First-principles data

formula, symmetry, system, theory, result
RbNaNb2Se4, P63/mmc, carriers: electrons, HSE, "minimum direct CB1–CB2 splitting near the CBM (HSE06, up to 5 eV) 0.00 eV; limited density-of-states mass md for electrons with the HSE06 hybrid functional 4.04 mₑ"
germanium selenide, P3m1, -, HSE, "minimum direct CB1–CB2 splitting near the CBM (HSE06, up to 5 eV) 2.71 eV; limited density-of-states mass md for electrons with the HSE06 hybrid functional 0.74 mₑ"
Pb12Bi2Se15, R-3m, -, HSE, "minimum direct CB1–CB2 splitting near the CBM (HSE06, up to 5 eV) 0.05 eV"
PtGeS, P213, -, HSE, "minimum direct CB1–CB2 splitting near the CBM (HSE06, up to 5 eV) 0.03 eV"